Calculated properties

We ran r2SCAN+rVV10 on CsUS3 (Pm-3m) and found that its calculated Eg is 1.0 eV.
When HBO2 (Cmc21) is calculated with HSE06, the calculated Eg is 9.7 eV.
We ran PBE+U on Mn5O8(OH)2 (#8) and found that its calculated Eg is 0.2 eV.
We ran r2SCAN+D4 on BiAsTeSe2 (P21/c) and found that its calculated Eg is 1.0 eV.
When Na2TlVO4 (#121) is calculated with r²SCAN, the calculated Eg is 3.5 eV.
We ran HSE06 on Cs3Au3SbP (R3m) and found that its calculated Eg is 1.9 eV.
We ran HSE06 on MgSiSe3 (#136) and found that its calculated Eg is 3.1 eV.
We ran HSE06+D3 on gamma-palladium(II) chloride and found that its calculated Eg is 2.1 eV.
We ran r²SCAN on lithium hexafluoroaurate (#148) and found that its calculated Eg is 2.6 eV.
When antifluorite lithium sulfide (#225) is calculated with HSE06, the calculated Eg is 4.3 eV.
We ran HSE06 on RbK2Mg2F7 (#139) and found that its calculated Eg is 9.0 eV.
We ran r²SCAN on NaFe2Zn2As3 (#13) and found that its calculated Eg is 0.0 eV.